Simulation summary

r2SCAN+D3(BJ) run on W2S3Se (Cm), +1.2% biaxial strain in the (100) plane (remark: doubtful) finished: average electron effective mass = 0.46 m₀
PBEsol run on AgCrRh2 (No. 123), keeping the MgCrRh2 lattice finished: net magnetic moment μ = 0.38 μ_B/atom
vdW-DF-cx run on In4S3Zn (No. 13) (remark: doubtful: it includes the strain energy of another functional's geometry) finished: ΔEf = -0.40 eV atom⁻¹
r2SCAN0 run on AlBCu2Se4 (No. 82) finished: calculated band gap = 3.54 eV
PBEsol run on CsI6MnSc (No. 149), under biaxial strain of +3% in the (0001) plane, other dimensions fixed finished: largest single-site spin moment (m_max) = 4.332 μ_B, MAE per atom (> 0 for easy axis) = 0.011 meV atom⁻¹, E_MCA/V (easy axis positive) = 0.035 MJ/m³, element-resolved orbital moment for the most magnetic element = 0.029 μ_B, total energy per atom referenced to zero strain = 7.063 meV atom⁻¹, mean in-plane stress σ∥ (positive = tensile) = 0.819 GPa
MACE-MPA-0 (machine-learned potential) run on C2Ga2Nb5Ti (No. 38) finished: min. optical phonon freq. at Γ (imag. as negative) = 96.81 cm^-1
PBEsol run on Ag3Rh3Ru2 (No. 25) finished: mass density = 11.88 g/cc, mean nearest-neighbour (NN) spacing = 2.677 Å, unit-cell parameter a = 4.435 Å, b = 5.459 Å, lattice parameter c = 4.816 Å, Rh-site bond length averaged over the 12 nearest neighbours = 2.735 Å
HSE06 run on La3Ni2N3P2 (I4/mmm) finished: ΔEf = -1.28 eV atom⁻¹